First-principles data

* Ba4N4ClF in C2: HSE06 (remark: doubtful: it includes the strain energy of another functional's geometry) formation enthalpy -1.4 eV atom⁻¹
* SrHSBr in P6₃mc, No. 186: rev-vdW-DF2 (remark: doubtful: it includes the strain energy of another functional's geometry) formation enthalpy -1.5 eV atom⁻¹